DFT results

[r2SCAN meta-GGA] La–Sc co-doped polar o-phase HfO2 (Pca2_1) with La on 6.25% and Sc on 6.25% of cation sites, compensated by vacancies on 3.12% of O sites, stress-free, single Hf28La2Sc2O62 special quasirandom structure, collective polarization reversal through the Pbcm intermediate with oxygen crossing the cation planes (remark: the same calculation in r2SCAN+rVV10 missed its lab check; real films switch at far lower fields): intrinsic switching field from the maximum slope of the energy path, forward = 18.5 MV/cm, intrinsic coercive field from max. dE/dP along the path, backward switching = 18.1 MV/cm